Calculated properties

Na2HfF6 in C2/c / r²SCAN / ΔHf: -3.64 eV per atom